Computed values

Calculations on an O vacancy with added H near the interface of orthorhombic HfO2(100) on amorphous SiO2 (0.3 Å into the orthorhombic HfO2 from interface 1) with TASK (remark: one site in one model; includes a wider rearrangement of the stack; the same calculation in HSE06 missed its lab check) yield a transition level above valence band of orthorhombic HfO2 (+1/-1) of 3.79 eV.